DFT results

formula & case & method & remark & XPS chemical shift ΔE$_{b}$ of the Ga 2p level relative to its mean in the defect-free film [eV] \\
\hline
a-InGaZnO$_{4}$ obtained at a quenching rate of 270 K ps⁻¹ & Ga atom (neighbours O at 1.83, 1.86, 1.87 and 1.88 Å; nearest metal Zn at 2.89 Å), quenched structure 4, no defects & LAK ΔSCF on r2SCAN geometries & not checked against measurements; a learned potential made the glass & 0.14 \\